Simulation summary

| Crystal | Space group | System | Functional | Remark | E_vac − E_F [eV] |
|---|---|---|---|---|---|
| LaRhGe3 | I4mm | (100) surface, 4.5 Å film | PBE | - | 4.20 |
| HfNbC2 | R-3m | (10-10) surface, 3.7 Å film | PBEsol | - | 3.30 |
| (010)-oriented CdIn surface | Cmmm, #65 | 11.8 Å film | PBE | - | 3.99 |
| ScInN2 | P4/mmm | (110) surface, 6.8 Å film | PBE | - | 3.86 |
| titanium(II) hydride | - | film, in (110) orientation,, about 8 Å thick, with Lu for the outermost Ti | WC | - | 1.35 |
| TiNbGe2 | Cmmm | (100) surface, 3.6 Å film | LDA | - | 3.65 |
| (10-10)-oriented NiAs-type titanium monosulphide surface | - | 13.8 Å film | PBE | - | 3.98 |
| TaAl12 | Im-3 | (001) surface, 7.7 Å film | r²SCAN | - | 4.24 |
| AuTl2 | I4/mcm | (101) surface, 9.1 Å film | PBE | - | 3.61 |
| (110)-oriented CuNiO4 surface | Imma, #74 | 6.0 Å film | PBEsol | - | 6.67 |
| (100)-oriented CoHfNiSi2 surface | I-4m2, #119 | 7.5 Å film | PBE | - | 4.43 |
| ZrTiSi4 | Pmmn | (010) surface, 5.4 Å film | LDA | - | 4.60 |
| nickel hexathiohypodiphosphate | C2/m, #12 | freestanding sheet, 1 layer | PBE+D3(BJ) | not the ground state | 5.15 |
| BaMg2Pb2 | P4/nmm | (100) surface, 9.9 Å film | PBEsol | - | 3.52 |
| (11-20)-oriented RuW surface | R-3m, #166 | 6.9 Å film | PBE | - | 4.24 |
| indium monophosphide | - | film, in (001) orientation,, about 14 Å thick, with B for the outermost In | PBE | - | 5.84 |